{"compound": "the gas-phase protolysis SiCl(CH3)3 + CH3CH2OH → SiCl(CH3)2(OCH2CH3) + CH4", "method": "ωB97X-D3(BJ)", "Si-O distance (new bond in the first product) [Å]": 1.64, "Si-O Mayer bond order (new bond in the first product)": 1.20, "Hirshfeld charge on the Si in the first product [e]": 0.43, "H-C distance (new bond in the second product) [Å]": 1.10, "H-C Mayer bond order (new bond in the second product)": 1.00}
{"compound": "Sb_6 cluster adsorbed on Ir(111)", "system": "unreacted with the surface", "method": "DFT (PBEsol)", "remark": "the same calculation in r2SCAN+rVV10 missed its lab check; a larger cell may hold a lower, longer shape", "energy of the heaped or upright form less the flat-lying form [eV]": 2.95}
{"compound": "gas-phase dissociative ionization e⁻ + Rh(dmae) → Rh⁺ + dmae + 2 e⁻", "system": "dmae: 2-dimethylaminoethoxo", "method": "CCSD(T)//ωB97X-D3(BJ)", "remark": "not checked against measurements; a ground state's spin is unsure; an atom's spin-orbit lowering may be too small", "thermochemical threshold energy at 0 K [eV]": 10.92}
{"compound": "amorphous gallium-zinc oxide (2:1 Ga:Zn)", "system": "O atom (bonded to 2 Ga and 1 Zn; 3.53 Å from the defect) at interstitial H (charge -1; as a hydroxyl; nearest metals Ga at 2.4 Å, Zn at 2.6 Å, Zn at 2.7 Å, Zn at 3.1 Å and Ga at 3.2 Å)", "method": "HSE06 on r2SCAN geometries", "remark": "such values missed their lab check; a learned potential made the glass; metals trap two of the electrons", "quadrupole coupling C_Q of ¹⁷O [MHz]": 6.18}
{"compound": "WN", "space_group": "Pm-3m", "system": "one C atom captured by the W monovacancy, C next to 5 W", "method": "r2SCAN meta-GGA", "remark": "not checked against measurements", "binding energy of interstitial C to the vacancy (positive if they attract, without zero-point energy) [eV]": 1.07, "binding energy of interstitial C to the vacancy (positive if they attract, with zero-point energy) [eV]": 1.06}
{"compound": "gaseous FeCpEt(CO)2", "system": "name: dicarbonyl(cyclopentadienyl)(ethyl)iron", "method": "ωB97M-V//ωB97X-D3(BJ)", "change in the cation's energy on relaxing from the neutral's geometry [eV]": -0.33}
{"compound": "ZrO2 with the antipolar Pbca structure", "system": "clamped to the polar phase's (011) plane at -1% biaxial strain, in its own lowest orientation", "method": "r2SCAN+rVV10", "remark": "not checked against measurements", "energy relative to the polar Pca21 film [meV per formula unit]": -16.5}
{"compound": "O vacancy with added N near the amorphous HfO2/amorphous SiO2 interface", "system": "1.5 Å into the amorphous SiO2 from interface 1", "method": "HSE06 hybrid DFT", "remark": "one site in one model", "net spin moment (charge state -1) [μB]": 0.00, "length of the N atom's shortest bond, to Si (charge state -1) [Å]": 1.688, "intrinsic atomic orbital (IAO) charge of the N atom (charge state -1) [e]": -1.12}
{"compound": "amorphous mixed oxide of indium, gallium and zinc in the atomic proportions 1:3:6", "system": "Ga atom (bonded to 4 O; 2.58 Å from the defect) at an O vacancy holding one H (charge -1; as H on metal; the missing O was bonded to 1 In, 1 Ga and 2 Zn; nearest metals Zn at 1.5 Å, Ga at 1.7 Å, Zn at 2.0 Å, In at 2.6 Å and Ga at 3.5 Å)", "method": "r2SCAN meta-GGA", "remark": "such values missed their lab check; a learned potential made the glass; metals trap two of the electrons, and in HSE06 such forms are almost never as stable as charge +1; the sign means little, as η is near 1", "quadrupole coupling C_Q of ⁷¹Ga [MHz]": 22.0, "field-gradient asymmetry η": 0.99}
{"compound": "initially clean Nb(110) after adsorption of 1.1 S atoms per nm²", "system": "reaction H2S(g) → S(surface) + H2(g), 0.92 nm² cell", "method": "r2SCAN+rVV10", "remark": "this method missed its lab check", "mean reaction energy (from zero up to this coverage) [eV]": -3.61}
{"compound": "amorphous indium-zinc oxide (5:1 In:Zn)", "system": "O atom (bonded to 4 In; 2.44 Å from the defect) at an O vacancy holding one H (charge +1; as H on metal; the missing O was bonded to 4 In; nearest metals In at 2.0 Å, In at 2.4 Å, In at 2.5 Å, In at 2.7 Å and Zn at 3.1 Å)", "method": "r2SCAN meta-GGA", "remark": "not checked against measurements; a learned potential made the glass; without the cell's charged background, about 0.2 eV higher per unit of positive charge; with the core hole its sign may differ", "initial-state O 1s binding-energy shift (relative to its element's mean in the defect-free film) [eV]": 0.19, "initial-state O 1s binding-energy shift (relative to the same atom without the defect) [eV]": 0.43}
{"compound": "Ru(dmbd)(CO)3 adsorbed on Ru(0001) precovered with 3.8 CO per nm²", "system": "1.59 nm² cell, dmbd: 2,3-dimethylbutadiene", "method": "rev-vdW-DF2", "remark": "a ligand is bound by another atom than usual; an adsorbed state may be short-lived", "shortest bond from adsorbate Ru to surface Ru [Å]": 2.58, "shortest bond from adsorbate C to surface Ru [Å]": 1.96, "shortest bond from adsorbate H to surface Ru [Å]": 1.99, "longest Ru-C bond length within the adsorbate [Å]": 2.53, "longest C-C bond length within the adsorbate [Å]": 1.51, "C-H bond length within the adsorbate [Å]": 1.15}